Compound; Symmetry; Method; Volume [Å³ per atom]
Nb₂AlC; Cm; HSE; 14.4